Calculated properties

ωB97M-V//ωB97X-D3(BJ) gives the gas-phase ligand exchange Pt(MeCp)(CH3)3 + SiH2Cl2 → Pt(MeCp)(CH3)2Cl + SiH2ClCH3 (remark: not checked against measurements; part of the path wasn't followed, so the barrier may be higher) an activation enthalpy at 298 K (from separated reactants, singlet path) of 155.2 kJ/mol.
ωB97M-V//ωB97X-D3(BJ) gives the gas-phase dissociation GaMe(NEt2)⁺ → Ga(NEt2)⁺ + CH3 (remark: not checked against measurements) a dissociation energy at 0 K of 2.62 eV.
RPBE//r2SCAN+rVV10 gives the etch step (*C)3SiF + H(g) → (*C)2SiHF + *C• (H• breaking the Si-C back bond, from the Si side) on 4H-SiC(0001) with a monolayer of F (one on each outermost Si atom) (0.98 nm² supercell) (remark: r2SCAN+rVV10 missed its lab check on barriers; a higher saddle may lie on the way; a lower path may exist; on the hexagonally stacked one of this polytype's two terraces; semilocal DFT tends to lower or remove radicals' barriers) an activation barrier (from the adsorbed state) of 1.15 eV, a transition-state energy (relative to the separated reactants) of 1.18 eV, a reverse barrier of 0.03 eV and an overall barrier (largest rise from any state to a later one) of 1.18 eV.
r2SCAN+rVV10 predicts that Hf$_{0.5}$Zr$_{0.5}$O$_{2}$:Gd (Pca2₁, 6.25% cation-site substitution, 1.56% of O sites vacant for charge balance) (zero stress, one Hf$_{15}$Zr$_{15}$Gd$_{2}$O$_{63}$ special quasirandom structure (SQS)) has an effective coordination number of Gd of 6.4, a mean bond length of Gd of 2.294 Å, an effective coordination number of Hf of 6.7, a mean bond length of Hf of 2.132 Å, an effective coordination number of Zr of 6.6 and a mean bond length of Zr of 2.142 Å.
LDA gives P42/nmc-phase HfO$_{2}$ whose cation sites are 18.8% Fe and whose O sites are 4.69% vacant, the vacancies compensating the dopant (zero stress, one Hf$_{26}$Fe$_{6}$O$_{61}$ special quasirandom structure (SQS)) (remark: not checked against measurements; the tetragonal cell is distorted, and is tetragonal only on average) a shortest edge of the pseudocubic cell of 4.984 Å, a middle edge of the pseudocubic cell of 5.011 Å and a longest edge of the pseudocubic cell of 5.066 Å.
r2SCAN + Landauer transport predicts that fcc aluminum(111) electrodes sandwiching roughly 10 Å of melt-quenched TiN (mean of 3 small samples, listed from the bottom up, close-packed rows parallel, the two leads aligned) (remark: this method missed its lab check on sharp joins of pure metals; a learned potential made the glass; the film has reacted with the leads) has a specific resistance of 3.64 fΩ m².
r2SCAN+rVV10 predicts that Os on Ir(110) in pseudomorphic registry (film thickness 1 ML) has a work function of 4.76 eV, a shortest distance from the first layer to substrate Ir of 2.58 Å, a Bader charge per atom of the first layer of 0.16 e, a magnitude of the top layer's Hirshfeld spin moment per atom of 0.45 μB and a top layer's d-band centre relative to the Fermi level of -1.84 eV.
HSE06 on r2SCAN geometries predicts that Si$_{3}$Ge (P-4m2) with a substitutional Bi concentration of 7.5×10²⁰/cm³ (6.25% of Ge lattice sites) (ordered alloy, periodically repeated neutral dopants, lattice constants fixed at the undoped r2SCAN values, no SOC) (remark: not checked against measurements; the sampled k-points may miss some valleys) has a Fermi level above the conduction band edge (undoped host with as many electrons in jellium) of 0.409 eV.
r2SCAN + spin-orbit coupling + Boltzmann transport with a constant mean free path predicts that YRh3Si2 in P6/mmm (r2SCAN structure) (remark: the same calculation in r2SCAN missed its lab check; so anisotropic that a polycrystal's value can lie far from the mean) has an apparent carrier density from the size of the mean Hall coefficient at 295 K of 1.71 ×10²² cm⁻³ and a Hall mobility at 295 K per nm of mean free path of 2.17 cm²/(V s).
ωB97M-V/C-PCM//B3LYP-D4 gives H$_{3}$O⁺-assisted cleavage of the Si–N bond by HF in water for the Si(CH$_{3}$)$_{3}$-NHSiH$_{3}$ cluster model of SiCN (extra explicit H2O: 3, etchant: 1 mol/L, preassociated, pathway: direct, no adduct) (remark: this method missed its lab check) a Gibbs energy of the reactant complex relative to the separated reactants (25 °C) of -13.2 kJ/mol, a Gibbs energy of the transition state relative to the separated reactants (Si-F forms, Si-N breaks and H transfer, 25 °C) of 24.2 kJ/mol and a Gibbs energy of the product complex relative to the separated reactants (25 °C) of -72.0 kJ/mol.
transition-state theory on rev-vdW-DF2//r2SCAN+rVV10 gives the ligand transfer F* + Al(CH3)3 → CH3* + AlF(CH3)2, which hands CH3 to a top Si atom (originally bonded to 3 O and 1 F) on amorphous SiO$_{2}$ with 4.1 F/nm² (surface unit cell of 1.45 nm²) (remark: r2SCAN+rVV10 missed its lab check on barriers; one patch of a glass that a learned potential made) a log10 of the rate of crossing the barrier in s⁻¹ (from the gas at 1 Torr, per free site, 150 °C) of -6.1, a log10 of the rate of crossing the barrier in s⁻¹ (from the gas at 1 Torr, per free site, 250 °C) of -5.1, a log10 of the rate of crossing the barrier in s⁻¹ (from the gas at 1 Torr, per free site, 350 °C) of -4.4, a log10 of the rate constant of crossing the barrier in s⁻¹ (from the adsorbed state, 150 °C) of 0.0, a log10 of the rate constant of crossing the barrier in s⁻¹ (from the adsorbed state, 250 °C) of 2.0 and a log10 of the rate constant of crossing the barrier in s⁻¹ (from the adsorbed state, 350 °C) of 3.4.
r2SCAN+rVV10 gives a wurtzite Zn$_{0.67}$Mg$_{0.33}$O(0001) film sandwiched between N-terminated TaN(111) electrodes under short-circuit conditions (8 cation layers thick, ordered alloy with minority cations in zigzag chains, rock-salt TaN strained to match the film, abrupt interfaces, single domain) (remark: not checked against measurements; an electrode reconstructed; carriers spilled into the film in r2SCAN+rVV10, so barriers and fields reflect a pinned band edge, not the interface) an out-of-plane polarization in the film's middle as a share of the bulk's of 101 %.
rev-vdW-DF2 predicts that breakdown of CH$_{3}$OH already adsorbed on molybdenum (321) into CH$_{3}$* and OH* (remark: not checked against measurements) has a reaction energy (each species adsorbed separately) of -2.30 eV.
rev-vdW-DF2//r2SCAN+rVV10 gives the etch step *WO2Cl + *Cl → WO2Cl2(g) (the W is an adatom, and takes Cl from the terrace) on Cl-covered W(110) (3.5 Cl atoms per nm² on the terrace) (surface unit cell of 1.13 nm²) (remark: not checked against measurements) an activation barrier of 0.43 eV, a reverse barrier (from the adsorbed products) of 0.08 eV and an overall barrier (largest rise from any state to a later one, desorption included) of 4.69 eV.
transition-state theory on optB88-vdW//r2SCAN+rVV10 predicts that the reaction NH2* + BuSH → SBu* + NH3 (BuSH = butanethiol) on Si(100)-(2×1), with one NH2 and one H on each dimer, and every NH2 on the same side of the row (1.18 nm² cell, gas at 10 Pa) (remark: r2SCAN+rVV10 missed its lab check on sticking probabilities) has a log10 of the net rate per site in s⁻¹, ignoring competing reactions (150 °C) of -2.1, a log10 of the net rate per site in s⁻¹, ignoring competing reactions (250 °C) of -2.1, a log10 of the net rate per site in s⁻¹, ignoring competing reactions (350 °C) of -2.1 and a log10 of the net rate per site in s⁻¹, ignoring competing reactions (450 °C) of -2.1.
r2SCAN+rVV10 gives pseudomorphic titanium on a bare TiC (100) surface (3-monolayer film) a work function of 4.04 eV, a shortest distance from the first layer to substrate C of 2.10 Å, a magnitude of the top layer's Hirshfeld spin moment per atom of 0.99 μB and a top layer's d-band centre relative to the Fermi level of 1.16 eV.
r2SCAN with semicore states predicts that an O atom (bonded to 2 In and 1 Ga at 1.82 to 2.21 Å) in InGaZnO$_{4}$ quenched into the amorphous state at 3 K ps⁻¹ (quenched sample no. 2, free of defects) (remark: such values missed their lab check; a learned potential made the glass) has a quadrupole coupling C_Q of ¹⁷O of 4.75 MHz.
harmonic transition-state theory on optB88-vdW//rev-vdW-DF2 predicts that *CH$_{3}$CH$_{2}$CH$_{2}$CH$_{2}$ → *CH$_{3}$CH$_{2}$CH$_{2}$CH + *H on RuAl(100) (Al-terminated) (remark: the same calculation in rev-vdW-DF2 missed its lab check on barriers) has a log10 of the forward rate constant in s⁻¹ (200 °C) of -6.3, a log10 of the forward rate constant in s⁻¹ (300 °C) of -3.0, a log10 of the forward rate constant in s⁻¹ (400 °C) of -0.6 and a log10 of the backward rate constant in s⁻¹ (300 °C, per site at unit coverages) of 2.7.
PBEsol predicts that the band of the scissor of CH2 bonded to C and S (one mode per cell) at the reacting site after the step OH* + EtSH → SEt* + H2O on hydroxylated ($\bar{1}$11)-oriented monoclinic HfO$_{2}$ surface with 2.3 × 10¹⁴ terminal and 2.3 × 10¹⁴ bridging OH per cm² (1.3 nm² supercell) (remark: not checked against measurements; the product may have lower forms; rough, from few k-points) has an infrared intensity (per cell, summed over both in-plane directions) of 9.2 km/mol.
PBEsol on r2SCAN+rVV10 geometries predicts that an unsupported (111) nanosheet comprising 2 cationic layers of m-Hf$_{0.5}$Zr$_{0.5}$O$_{2}$ (P21/c) (layered order with Hf and Zr each on every other plane, no surface passivation) (remark: not checked against measurements) has a surface energy (mean of both faces) of 1.31 J/m2, an energy relative to the bulk monoclinic (P21/c) phase of 1002.9 meV per cation and a magnitude of the difference between its faces' vacuum levels of 0.02 eV.
r2SCAN predicts that an O atom (bonded to 2 In and 1 Ga; 4.00 Å from the defect) at an O vacancy (charge 0; the missing O was bonded to 1 In, 1 Ga and 1 Zn; nearest metals Ga at 1.5 Å, In at 1.7 Å, Zn at 2.0 Å, Ga at 3.1 Å and Zn at 3.5 Å) in amorphous In-Ga-Zn oxide (In:Ga:Zn = 2:1:1) (remark: not checked against measurements; a learned potential made the glass; with the core hole its sign may differ) has an initial-state O 1s binding-energy shift (relative to its element's mean in the defect-free film) of -0.30 eV and an initial-state O 1s binding-energy shift (relative to the same atom without the defect) of -0.08 eV.
scalar-relativistic CCSD(T) predicts that the hydrogen–tellurium neutral-atom pair in isolation (lowest-energy state found, with respect to the isolated atoms) (remark: not checked against measurements) has an interaction energy (0.25 Å apart) of 687.7 eV, an interaction energy (0.3 Å apart) of 463.5 eV, an interaction energy (0.35 Å apart) of 320.4 eV, an interaction energy (0.4 Å apart) of 227.3 eV, an interaction energy (0.45 Å apart) of 165.7 eV and an interaction energy (0.5 Å apart) of 123.7 eV.
B2GP-PLYP-D3(BJ)//ωB97X-D3(BJ) predicts that the ZrI + O⁻ channel of DEA to gaseous ZrOI (remark: not checked against measurements; a ground state's spin is unsure) has a thermochemical threshold energy at 0 K of 6.65 eV.
PBEsol gives P21/c ZrO$_{2}$ with 6.25% of the cations replaced by Ti (epitaxially strained to the (001) plane of the polar phase at -1% biaxial strain, in its own lowest-energy orientation, single Zr$_{30}$Ti$_{2}$O$_{64}$ SQS) (remark: not checked against measurements) a mean static permittivity (at fixed strain) of 21.3, a static permittivity normal to the film (at fixed strain, with its long axis along the film's normal and its twofold axis in the film's plane) of 17.4, a mean optical permittivity of 5.46, a lowest principal static permittivity (at fixed strain) of 17.0, a middle principal static permittivity (at fixed strain) of 22.8 and a highest principal static permittivity (at fixed strain) of 24.0.